Formula & Symmetry & System & Functional & Remark & Result & experimental value \\
\hline
perovskite-type SrTiO$_3$/LaAlO$_3$ superlattice with (111) interfaces & - & alternating 3 and 1 cation layers, stress-free, space group P1, pseudocubic axes with a ≤ b ≤ c & DFT-PBEsol & not checked against measurements & unit-cell edge length a 3.854 Å; b-axis length 3.857 Å; length of lattice vector c 3.874 Å; cell volume per formula unit 57.57 Å3; average cation–anion–cation bond angle between linked octahedra 169.4 °; maximum angular distortion of the unit cell from 90° 0.1 ° & - \\
rock salt-type Al$_{0.67}$Sc$_{0.33}$N:La (8.33% of cations) & - & zero external stress, random alloy modelled by one Al$_{28}$Sc$_{16}$La$_4$N$_{48}$ SQS & r2SCAN+rVV10 & not checked against measurements & unit-cell edge length a 4.389 Å & - \\
hexagonal AlB$_2$ & #191 & - & DFT-PBEsol & - & lattice parameter along the a axis 2.997 Å; length of lattice vector c 3.265 Å & a = 3.009, c = 3.262 Å (AlB2 type) \\
layered hexagonal (held flat) AlN with Mg on 25% of the cation sites and Ta on 12.5% of the cation sites & - & stress-free, one quasi-random Al30Mg12Ta6N48 cell & DFT-PBEsol & not checked against measurements & unit-cell edge length a 3.414 Å; unit-cell dimension along the c axis 4.224 Å & - \\
wurtzite-structure AlN containing 25 at.% calcium and 25 at.% germanium relative to total cations & - & zero external stress, random alloy modelled by one Al$_{24}$Ca$_{12}$Ge$_{12}$N$_{48}$ SQS & DFT-PBEsol & not checked against measurements & unit-cell edge length a 3.285 Å; unit-cell dimension along the c axis 5.188 Å & - \\
polar orthorhombic (Pca21) HfO2 with Ce on 6.25% of the cation sites & - & (001) film at +1% biaxial strain, one quasi-random Hf30Ce2O64 cell & DFT-PBEsol & not checked against measurements & unit-cell edge length a 5.300 Å; b-axis lattice constant 5.096 Å; unit-cell dimension along the c axis 5.038 Å & - \\
In-substituted polar orthorhombic ZrO$_2$ with In on 6.25% of cation sites and 1.56% of the O sites vacant to compensate it & - & zero external stress, random alloy modelled by one Zr$_{30}$In$_2$O$_{63}$ SQS & r2SCAN+rVV10 & not checked against measurements & unit-cell edge length a 5.269 Å; b-axis lattice constant 5.069 Å; unit-cell dimension along the c axis 5.100 Å & - \\
Pca21-phase HfO$_2$ doped with 3.12% Y and 3.12% Sc (cation-site basis) and containing 1.56% compensating O vacancies (O-site basis) & - & zero external stress, random alloy modelled by one Hf$_{30}$YScO$_{63}$ SQS & r2SCAN+rVV10 & not checked against measurements & unit-cell edge length a 5.234 Å; b-axis lattice constant 5.029 Å; unit-cell dimension along the c axis 5.066 Å & - \\